L12 TiAl3 (Pm-3m), -3% uniaxial strain along [110] by GW (G0W0@PBE) → density of states within about 0.2 eV of the Fermi level 0.597 states/eV per atom, mean Fermi velocity 5.246 10⁵ m/s